First-principles data

Calculations on a neutral Au-on-Pt antisite (site 3 of 3) in La4Pt3Au in Pmm2 (32-atom cell) with BEEF-vdW yield a density of states within about 0.4 eV of the Fermi level of 0.807 states/eV per atom.

Calculations on substitutional Cd on the Au site in La₂Ni₄AuSb₃ in #115 (1 in every 4 substituted) with HSE yield a density of states within about 0.4 eV of the Fermi level of 0.353 states/eV per atom.

With HSE, we obtain for ZrRhSn in #190 a density of states within about 0.4 eV of the Fermi level of 0.271 states/eV per atom.

Calculations on substitutional S on the C site in Hf₄TiC₂N₃ in #71 (1 in every 6 substituted) with HISS yield a density of states within about 0.4 eV of the Fermi level of 0.256 states/eV per atom.

With HSE, we obtain for neutral Cr on the Au site (site 2 of 3) in CrAu₅ in #65 (supercell of 24 atoms) a density of states within about 0.4 eV of the Fermi level of 0.271 states/eV per atom, a spin polarisation near the Fermi level of 1.11 %, a net spin moment of the cell of 4.594 μB and a largest spin moment on one atom of 4.148 μB.

With r²SCAN, we obtain for a neutral Rh vacancy in YRhBC in #129 (supercell of 32 atoms) a density of states within about 0.4 eV of the Fermi level of 0.346 states/eV per atom.

With r²SCAN, we obtain for neutral Sr on the Mg site in SrMg₂Ag₂Sn₂ in #166 (supercell of 28 atoms) (remark: doubtful: this method may have relaxed the cell to another structure than the given one) a density of states within about 0.4 eV of the Fermi level of 0.205 states/eV per atom.

With AM05, we obtain for substitutional Zn on the In site in InGa₂BAs₄ in #160 (1 in every 4 substituted) a density of states within about 0.4 eV of the Fermi level of 0.105 states/eV per atom.

With r²SCAN+SOC, we obtain for substitutional Pb on the Mo site in MoN in #156 (1 in every 18 substituted) a density of states within about 0.4 eV of the Fermi level of 0.518 states/eV per atom.

With r²SCAN, we obtain for substitutional Na on the Ti site (site 2 of 2) in Ni3Ti-type TiPt₃ (1 in every 8 substituted) a density of states within about 0.4 eV of the Fermi level of 0.475 states/eV per atom.

With rVV10, we obtain for LaY₃Zn₃Ga in #160 a density of states within about 0.4 eV of the Fermi level of 0.877 states/eV per atom.

With HSE, we obtain for substitutional Lu on the Sc site (12-fold site) in Sc₃Zn₉Al₂ in #12 (1 in every 6 substituted) a density of states within about 0.4 eV of the Fermi level of 0.341 states/eV per atom.

Calculations on Cd substituting for Cu (site 2 of 2) in Zr2PdNiCu2In2 in P-4m2 (1 in 8) with HSE yield a density of states within about 0.4 eV of the Fermi level of 0.264 states/eV per atom.

With HSE, we obtain for Mg2HfPd9 in P4/mmm a density of states within about 0.4 eV of the Fermi level of 0.552 states/eV per atom.

Calculations on substitutional Bi on the Te site in AuTeH in #2 (1 in every 12 substituted) with r²SCAN+D3(BJ) yield a density of states within about 0.4 eV of the Fermi level of 0.101 states/eV per atom.

With HSE, we obtain for a neutral O interstitial in Hf3Pd4Ge2Si2 in C2/m (33-atom cell) a density of states within about 0.4 eV of the Fermi level of 0.239 states/eV per atom.

Calculations on substitutional O on the N site (next to 6 Ti) in ScTiSnN in #164 (1 in every 8 substituted) with GGA-PBEsol yield a density of states within about 0.4 eV of the Fermi level of 0.499 states/eV per atom.

With TM, we obtain for MgTa₄Rh₅ in #123 a density of states within about 0.4 eV of the Fermi level of 0.778 states/eV per atom.

With mBEEF, we obtain for substitutional Li on the Ga site (next to 6 Ga and 6 Ta) in Ta₃MoGa₂C₂ in #156 (1 in every 8 substituted) a density of states within about 0.4 eV of the Fermi level of 0.405 states/eV per atom.

Calculations on substitutional S on the Cl site in BaBi₄O₆Cl₂ in #139 (1 in every 4 substituted) with rVV10 yield a density of states within about 0.4 eV of the Fermi level of 0.347 states/eV per atom.

With r²SCAN+SOC, we obtain for neutral H in an interstitial position in TiNbZn₂ in #123 (supercell of 32 atoms) a density of states within about 0.4 eV of the Fermi level of 0.587 states/eV per atom.

With r²SCAN, we obtain for S substituting for Cl in La3Ga4Cl in I4/mcm (1 in 4) a density of states within about 0.4 eV of the Fermi level of 0.329 states/eV per atom.

With BEEF-vdW, we obtain for Sc₂Te in #139 a density of states within about 0.4 eV of the Fermi level of 0.958 states/eV per atom.

Calculations on Sc2C in P-3m1 with optB86b-vdW yield a density of states within about 0.4 eV of the Fermi level of 0.850 states/eV per atom.

Calculations on neutral H in an interstitial position in Y₅SbBi₄ in #71 (supercell of 30 atoms) with r²SCAN yield a density of states within about 0.4 eV of the Fermi level of 0.176 states/eV per atom.

With r²SCAN, we obtain for substitutional Si on the As site (next to 6 Zr) in HfZrSbAs in #164 (1 in every 8 substituted) a density of states within about 0.4 eV of the Fermi level of 0.329 states/eV per atom.

Calculations on Zr6CoIn2 in P-62m with optB88-vdW yield a density of states within about 0.4 eV of the Fermi level of 1.169 states/eV per atom.

Calculations on Y2Si3Ge3 in C2/m with r²SCAN yield a density of states within about 0.4 eV of the Fermi level of 0.326 states/eV per atom, a shear modulus (Hill average) of 60.68 GPa, a Young's modulus (Hill average) of 147.2 GPa, a Poisson's ratio (Hill average) of 0.213, a longitudinal speed of sound in a polycrystal of 5.756 km/s and a transverse speed of sound in a polycrystal of 3.477 km/s.

Calculations on Pt₄S₂Se₃Te₃ in #6 with r²SCAN yield a density of states within about 0.4 eV of the Fermi level of 0.263 states/eV per atom.

Calculations on Zr₄NbCN₄ in #160 with HSE yield a density of states within about 0.4 eV of the Fermi level of 0.305 states/eV per atom.

With r²SCAN, we obtain for SrPd3Ag2 in P6/mmm a density of states within about 0.4 eV of the Fermi level of 0.355 states/eV per atom.

Calculations on a neutral C vacancy (site 3 of 3) in Ti₃Nb₂Al₂C₃ in #160 (supercell of 40 atoms) with HSE yield a density of states within about 0.4 eV of the Fermi level of 0.325 states/eV per atom.